Calculated properties

KV₂AsO₈ (No. 12)
functional: r2SCAN
formation enthalpy: -2.2 eV atom⁻¹

Ba₂BiMnS₅ (No. 36)
functional: r2SCAN+rVV10
formation enthalpy: -1.5 eV atom⁻¹

Zr2TiPdN (P4/mmm)
functional: r2SCAN
formation enthalpy: -1.1 eV atom⁻¹

Rb₂Pu₂O₇ (No. 74)
functional: r2SCAN
formation enthalpy: -2.6 eV atom⁻¹

BeCr2Se4 (Fd-3m)
functional: r2SCAN
formation enthalpy: -0.9 eV atom⁻¹

LaAlV₂O₈ (No. 164)
functional: r2SCAN
formation enthalpy: -3.0 eV atom⁻¹

CsRb₂Bi₂Cl₉ (No. 164)
functional: r2SCAN+rVV10
formation enthalpy: -1.7 eV atom⁻¹

VFe₃As₄ (No. 6)
functional: r2SCAN
formation enthalpy: -0.2 eV atom⁻¹

Y₆Sb₃As₂Te (No. 12)
functional: r2SCAN+rVV10
formation enthalpy: -1.6 eV atom⁻¹

C10H10N2S6Zn (C2/c)
functional: r2SCAN+rVV10
formation enthalpy: -0.1 eV atom⁻¹

BaCaSn (No. 129)
functional: r2SCAN
formation enthalpy: -0.8 eV atom⁻¹

FrRb₂Sb (No. 225)
functional: r2SCAN+rVV10
formation enthalpy: -0.5 eV atom⁻¹

Zr₆NiTe₂ (No. 189)
functional: r2SCAN
formation enthalpy: -0.7 eV atom⁻¹

Ba2SbO2SI (P21/m)
functional: r2SCAN+rVV10
formation enthalpy: -2.2 eV atom⁻¹

W₂TeSe₃ (No. 187)
functional: r2SCAN+rVV10
formation enthalpy: -0.5 eV atom⁻¹

Zr₂AlSn (No. 11)
functional: r2SCAN
formation enthalpy: -0.6 eV atom⁻¹